Simulation summary

BaAg4Te3 [P4/mmm] was studied in r2SCAN+rVV10, where its mean atomic volume equals 27.1 Å^3/atom.
melilite-type Sr2MnSi2O7 was studied in r2SCAN+U, where its Δa/a (%) per 1% ΔV/V equals 0.29 and its percentage change in lattice constant c for a volume change of 1% equals 0.41.
Within r2SCAN+U, CuCo2O4 [Imma] (at 600 K) is found to have a lattice thermal conductivity along the a axis of 19 W/mK, a κ_ph ∥ b of 17 W/mK and a lattice thermal conductivity along the c axis of 17 W/mK.
Within r2SCAN+rVV10, Ba2SrCaTe4 [P2/m] (at 300 K) is found to have a frequency at which the normalised accumulated lattice thermal conductivity reaches 50% of 43 cm⁻¹ and a frequency at which the normalised accumulated lattice thermal conductivity reaches 90% of 85 cm⁻¹.
YCuOSe [P4/nmm] was studied in r2SCAN, where its average phonon frequency of the Y atoms equals 175 cm⁻¹, its average phonon frequency of the Cu atoms equals 91 cm⁻¹, its average phonon frequency of the O atoms equals 434 cm⁻¹ and its average phonon frequency of the Se atoms equals 140 cm⁻¹.
CaPtO3 [Cmcm] was studied in r2SCAN, where its position of the strongest Raman peak equals 573 cm⁻¹, its percentage of the total Raman spectral area in the strongest line equals 41, its Raman scattering efficiency S of the strongest mode equals 1200 ×10⁻⁹ per cm per sr, its total Raman scattering efficiency equals 2900 ×10⁻⁹ per cm per sr and its average electronic contribution to the dielectric constant equals 6.39.
Within r2SCAN, Ba3Lu4O9 [R32] is found to have a phonon free energy at 50 K of 47 meV atom⁻¹, a phonon free energy at 100 K of 43 meV atom⁻¹, a phonon free energy at 200 K of 27 meV atom⁻¹, a phonon free energy at 298 K of 2 meV atom⁻¹, a phonon free energy at 600 K of -115 meV atom⁻¹ and a phonon free energy at 1000 K of -327 meV atom⁻¹.
Within r2SCAN, Y3Ge4 [Cmcm] is found to have a dν/dP of the highest-wavenumber mode of 4.9 cm-1/GPa, a γ_i of the highest-frequency mode of 1.76, a minimum mode Grüneisen parameter γ_min (ω ≥ 50 cm-1) of 0.8 and an elastic bulk modulus of 80 GPa.
Ga2TeSe4 [I4/m] (at 300 K) was studied in r2SCAN+rVV10, where its κ_ph equals 4.7 W/mK, its isotopically pure κ_ph equals 4.8 W/mK, its phonon thermal conductivity κ_ph in grains of size 100 nm equals 2.8 W/mK, its lattice thermal diffusivity α_L equals 3.1 mm²/s, its heat capacity at constant volume (C_v) equals 1.53 MJ/(m³ K) and its heat-capacity-weighted anharmonic linewidth (% of frequency) equals 1.2.
Sc2MgN [P63/mmc] was studied in r2SCAN, where its magnetic moment per atom equals 0.00 Bohr magnetons per atom.
LaGa3(BO3)4 [R32] (at 600 K) was studied in r2SCAN, where its median mean free path of heat-carrying phonons equals 5.2 nm, its median phonon group velocity (heat-carrying modes) equals 2.7 km s⁻¹ and its median lifetime of the phonons responsible for heat conduction equals 2.0 ps.
Within r2SCAN+U and HSE06, CaBi2FeO6 [R3] is found to have a square of the largest thickness-shear coupling factor k of 15.6 %, a maximum effective transverse piezoelectric coefficient e_31,f of 2.51 C/m2 and an energy harvesting figure of merit in the optimum orientation of 18.9 GPa.
PbMgF6 [R-3] (at 600 K) was studied in r2SCAN, where its frequency at which the normalised accumulated lattice thermal conductivity for 100 nm crystallites reaches 50% equals 52 cm⁻¹ and its frequency at which the normalised accumulated lattice thermal conductivity for 100 nm crystallites reaches 90% equals 169 cm⁻¹.
pyrochlore praseodymium stannate (at 300 K) was studied in r2SCAN, where its median mean free path of heat-carrying phonons equals 100 nm, its median phonon group velocity (heat-carrying modes) equals 3.4 km s⁻¹ and its median lifetime of the phonons responsible for heat conduction equals 29 ps.
Cu2MgSiSe3S [Cm] (at 600 K) was studied in r2SCAN, where its lattice thermal conductivity along the a axis equals 2.3 W/mK, its κ_ph ∥ b equals 2.0 W/mK and its lattice thermal conductivity along the c axis equals 2.1 W/mK.
MnAl2SeS3 [P1] was studied in r2SCAN, where its magnetic moment per atom equals 0.00 Bohr magnetons per atom.
Within r2SCAN, yttrium(III) oxide (Y2O3) [R-3c] is found to have an ε(0) of 15.0. Experimentally, Y2O3 (Ia-3) has a static permittivity of 15 (gate dielectric).
BiFeO4 [I41md] was studied in r2SCAN+U, where its root-mean-square displacement of Bi along one axis at 298 K equals 0.062 Å, its root-mean-square displacement of Fe along one axis at 298 K equals 0.072 Å and its root-mean-square displacement of O along one axis at 298 K equals 0.084 Å.
The Mo 3d5/2 core level of Sr2MoO4 [Immm] was studied in r2SCAN+U, where its BE relative to E_F equals 228.98 eV.
Holes in Y3ScO6 [Cmc21] was studied in HSE06 + SOC, where its thermopower at 300 K for a doping level of 1e+18 cm⁻³ equals 673 μV K⁻¹, its thermopower at 300 K for a doping level of 1e+19 cm⁻³ equals 475 μV K⁻¹, its thermopower at 300 K for a doping level of 1e+20 cm⁻³ equals 276 μV K⁻¹ and its thermopower at 300 K for a doping level of 1e+21 cm⁻³ equals 81 μV K⁻¹.
Within HSE06 + SOC, electron transport in Tl2SiS3 [P-1] is found to have a thermopower at 300 K for a doping level of 1e+18 cm⁻³ of -591 μV K⁻¹, a thermopower at 300 K for a doping level of 1e+19 cm⁻³ of -393 μV K⁻¹, a thermopower at 300 K for a doping level of 1e+20 cm⁻³ of -202 μV K⁻¹ and a thermopower at 300 K for a doping level of 1e+21 cm⁻³ of -52 μV K⁻¹.
CaMgNiF6 [P-31c] (at 600 K) was studied in r2SCAN+U, where its lattice contribution to the thermal conductivity along a within one grain of size 100 nm equals 3.5 W/mK, its intragrain lattice thermal conductivity along b for a grain size of 100 nm equals 3.5 W/mK and its single-grain lattice thermal conductivity κ_l (c axis, 100 nm grain) equals 2.4 W/mK.
silicon(IV) oxide (SiO2) [Cc] was studied in HSE06, where its clamped-ion dielectric permittivity ε(∞) equals 2.11, its optical index n equals 1.45, its birefringence equals 0.003, its R (below E_g) equals 0.034 and its electronic polarizability equals 2.90 Å³ per formula unit. In the lab, it shows a refractive index of 1.47 (tridymite, at 589 nm, average over directions) and a size of the birefringence of 0.004 (tridymite (monoclinic), at 589 nm). In the lab, SiO2 (amorphous) shows an electronic permittivity of 2.1.
SrAuAl [P213] was studied in r2SCAN, where its resistivity temperature coefficient α at 300 K equals 0.35 % per K, its 77 K resistivity equals 6.2 uOhm cm, its resistivity of a 8 nm nanowire along the most favorable of the three axes at 300 K equals 91 uOhm cm, its electronic mean free path λ at T = 300 K weighted by contribution to the current equals 15 nm, its Drude scattering time τ at 300 K equals 23 fs and its κ_e (Wiedemann–Franz, 300 K) equals 23 W/mK.
Sr2CaTe3 [P-3m1] was studied in r2SCAN+rVV10, where its root-mean-square displacement of Sr along one axis at 298 K equals 0.106 Å, its root-mean-square displacement of Ca along one axis at 298 K equals 0.111 Å and its root-mean-square displacement of Te along one axis at 298 K equals 0.103 Å.
Within r2SCAN, LiSiBO4 [I-4] (at 600 K) is found to have a κ_ph of 12 W/mK, an isotopically pure κ_ph of 12 W/mK, a phonon thermal conductivity κ_ph in grains of size 100 nm of 9.2 W/mK, a lattice thermal diffusivity α_L of 3.3 mm²/s, a heat capacity at constant volume (C_v) of 3.65 MJ/(m³ K) and a heat-capacity-weighted anharmonic linewidth (% of frequency) of 2.1.
Within r2SCAN, MgNb3Ru4 [I4/mmm] is found to have a superconducting pairing gap of 0.60 meV, a relative variation of the superconducting energy gap Δ of 110 %, a London penetration depth λ_L of 74 nm, a superconducting coherence length of 86 nm, a phonon-enhanced Sommerfeld coefficient of 13 mJ/(K² mol of formula units) and a D(E_F) including both spins of 0.41 per eV per atom.
RbLiS [P4/nmm] was studied in r2SCAN, where its root-mean-square displacement of Rb along one axis at 298 K equals 0.135 Å, its root-mean-square displacement of Li along one axis at 298 K equals 0.138 Å and its root-mean-square displacement of S along one axis at 298 K equals 0.113 Å.
Within PBEsol + SOC, Mg2PtSi [P63/mmc] is found to have an ω_p of 4.3 eV, a Fermi velocity v_F (rms) of 0.74 ×10⁶ m/s, a logarithmic average phonon frequency ω_log of 17 meV, a root-mean-square phonon energy ħω_2 weighted by electron–phonon coupling of 23 meV, an EPC constant λ × second moment of the phonon energy ⟨ω²⟩ of 150 meV² and an energy below which phonons contribute 50% of the EPC constant λ of 15 meV.
Within r2SCAN, YAgSe2 [P-421m] (remark: signs depend on the cell's orientation) is found to have a second-order nonlinear coefficient d14 of -3.45 pm/V.
Within r2SCAN + SOC, holes in Cs2PdF6 [Fm-3m] (remark: The holes are so heavy that they may hop rather than move in bands, which the calculation assumes) is found to have a peak τ-scaled power factor σS²/τ at 300 K of 1.3 ×10¹⁰ W/(m K² s), a peak τ-scaled power factor σS²/τ at 600 K of 2.6 ×10¹⁰ W/(m K² s) and a peak τ-scaled power factor σS²/τ at 900 K of 3.3 ×10¹⁰ W/(m K² s).
Hf3B4 [Immm] was studied in r2SCAN, where its dν/dP of the highest-wavenumber mode equals 4.8 cm-1/GPa, its γ_i of the highest-frequency mode equals 1.43, its minimum mode Grüneisen parameter γ_min (ω ≥ 50 cm-1) equals 1.04 and its elastic bulk modulus equals 221 GPa.